{"formula": "a single Ni adatom on Pt(100)", "xc": "r2SCAN+rVV10", "distance to the nearest Pt atom (at the easiest hop's saddle) [Å]": 2.36, "height above the clean surface's outermost atom (at the easiest hop's saddle) [Å]": 1.82, "Bader charge (at the easiest hop's saddle) [e]": 0.51, "magnitude of its Hirshfeld spin moment (at the easiest hop's saddle) [μB]": 1.39}